First-principles data

## Hg$_{2}$Zn$_{5}$S$_{7}$ (No. 160)
r²SCAN+rVV10 results
E$_{f}$: -0.78 eV atom⁻¹

## C10H8Br2I2Sb2Pt (P-1)
rVV10 results
E$_{f}$: 0.02 eV atom⁻¹

## Mo$_{6}$NiGa (No. 200)
BEEF-vdW results
E$_{f}$: -0.04 eV atom⁻¹

## CaTlO$_{6}$I (No. 149)
r2SCAN results
E$_{f}$: -1.27 eV atom⁻¹

## Hg$_{3}$SnZnTe$_{5}$ (No. 160)
LDA results
E$_{f}$: -0.17 eV atom⁻¹

## Pd$_{5}$CuP (No. 123)
LDA results
E$_{f}$: -0.31 eV atom⁻¹

## Ti$_{4}$MoRh$_{3}$ (No. 123)
PBEsol results
E$_{f}$: -0.64 eV atom⁻¹

## BiAs$_{3}$Te$_{6}$ (No. 11)
r2SCAN results
E$_{f}$: -0.04 eV atom⁻¹

## SnPb$_{5}$S$_{6}$ (No. 10)
PET-OMat-S (machine-learned potential) results
E$_{f}$: -0.53 eV atom⁻¹

## HgZn3S2Se2 (R3m)
MACE-MPA-0 (machine-learned potential) results
E$_{f}$: -0.59 eV atom⁻¹

## Cd$_{2}$SnO$_{4}$ (cadmium stannate) (No. 12)
r2SCAN results
E$_{f}$: -1.48 eV atom⁻¹

## LiAg$_{4}$ (No. 71)
SevenNet-l3i5 (machine-learned potential) results
E$_{f}$: -0.11 eV atom⁻¹

## Ga$_{2}$Se$_{3}$ (gallium(III) selenide) (No. 62)
rev-vdW-DF2 results
E$_{f}$: -0.47 eV atom⁻¹
expt.: Ga2Se3 (cubic, F-43m): formation enthalpy = -408.8 kJ/mol, or -0.8474 eV/atom (298 K)

## ordered Ge$_{0.5625}$Si$_{0.4375}$ (No. 156)
LAK results
remark: doubtful: it includes the strain energy of another functional's geometry
E$_{f}$: 0.04 eV atom⁻¹

## CoAg$_{7}$ (No. 139)
HSE06 results
E$_{f}$: 0.04 eV atom⁻¹

## Mn$_{4}$FePt$_{3}$ (No. 47)
SevenNet-l3i5 (machine-learned potential) results
remark: doubtful: it relaxed to a cell whose proportions differ from the given one's by over 8%
E$_{f}$: -0.27 eV atom⁻¹

## NaCuMnTeSe (No. 156)
SOGGA results
remark: doubtful: it includes the strain energy of another functional's geometry
E$_{f}$: -0.35 eV atom⁻¹

## GaBSi$_{4}$P$_{2}$ (No. 82)
HSE06 results
remark: doubtful: it includes the strain energy of another functional's geometry
E$_{f}$: -0.06 eV atom⁻¹

## V$_{15}$Co (No. 65)
HSE06 results
remark: doubtful: it includes the strain energy of another functional's geometry
E$_{f}$: -0.01 eV atom⁻¹

## Rb2SnPbAsBi (Cm)
r2SCAN results
E$_{f}$: -0.39 eV atom⁻¹

## USbTe (No. 129)
HSE06 results
remark: doubtful: it includes the strain energy of another functional's geometry
E$_{f}$: -1.11 eV atom⁻¹

## TaMoC$_{2}$ (No. 187)
PBEsol results
E$_{f}$: -0.25 eV atom⁻¹

## AsOFCl$_{2}$ (No. 14)
rev-vdW-DF2 results
E$_{f}$: -1.06 eV atom⁻¹

## Cd5SSeTe3 (R3m, no. 160), R3m-ordered, unlike-pair fraction 7%
r2SCAN results
E$_{f}$: -0.61 eV atom⁻¹

## Zn$_{8}$Sn (No. 139)
r2SCAN results
E$_{f}$: 0.11 eV atom⁻¹

## HgMg$_{2}$S$_{3}$ (No. 156)
r2SCAN results
E$_{f}$: -1.16 eV atom⁻¹

## Hf$_{3}$IrAu$_{2}$Al$_{3}$ (No. 189)
PBEsol results
E$_{f}$: -0.77 eV atom⁻¹

## CsSnI$_{2}$Br perovskite (No. 123)
PBEsol results
E$_{f}$: -1.20 eV atom⁻¹

## Cs$_{2}$Rb$_{2}$AuBr$_{2}$Cl (No. 10)
PET-OMat-S (machine-learned potential) results
E$_{f}$: -1.54 eV atom⁻¹

## Mg2In3GaO8 (R-3m)
optPBE-vdW results
remark: doubtful: it includes the strain energy of another functional's geometry
E$_{f}$: -2.11 eV atom⁻¹

## Y3Ni2Zn3 (P-62m)
PBEsol results
E$_{f}$: -0.38 eV atom⁻¹

## IrPdGe$_{2}$Si$_{2}$ (No. 166)
r2SCAN results
E$_{f}$: -0.22 eV atom⁻¹